GaSnTaS5 [P3m1, trigonal]
functional: r2SCAN+rVV10
formation energy per atom: -0.8 eV per atom

MnFeIr4Al2 [P4/mmm, tetragonal]
functional: r2SCAN meta-GGA
formation energy per atom: -0.7 eV per atom